compound; symmetry; case; functional; calculated electronic band gap [eV]
TlOCl; Pmmn, no. 59; free-standing 2D crystal, 2-layer stack; HSE06+D3; 2.1
Zr3In4; P4/mbm, no. 127; -; PBEsol; 0.0
SrLa2Cu6; -; (10-10)-oriented film, ~13 Å slab cut parallel to the {11-20} planes of the hexagonal parent structure; HISS; 0.0
AuAg4; -; (10-11)-oriented film, approximately 10 Å thick, {733} in cubic notation; PBEsol; 0.0